DFT results

## GaN, vacancy–manganese defect pair (VGa–MnGa), charge +2, spin 5/2, about Cs symmetry, nucleus: Ga with 4 N at 1.92 to 2.00 Å, 3.17 Å from the atom with the most spin, mean of 2 alike
r2SCAN on HSE06 geometries results
remark: a state with opposed spins is lower; the ground state is unsure; the isotropic part lacks core polarization; in a test radical the isotropic part was over 25% off the all-electron value
Fermi contact term for ⁶⁹Ga: 14.2 MHz
dipolar hyperfine coupling T(⁶⁹Ga) (A∥ = A_iso + 2T): 0.93 MHz

## beta-Ga2O3 (C2/m), titanium–lithium defect pair (TiGa–LiGa), charge 0, spin 1/2, on the Ga site with 4 O at a mean 1.84 Å and the Ga site with 6 O at a mean 2.00 Å, about C1 symmetry, nucleus: Ga with 4 O at 1.82 to 1.89 Å, 1.89 Å from the atom with the most spin
DFT-HSE06 results
remark: the isotropic part lacks core polarization
Fermi contact term for ⁶⁹Ga: -81.8 MHz
dipolar hyperfine coupling T(⁶⁹Ga) (A∥ = A_iso + 2T): 1.34 MHz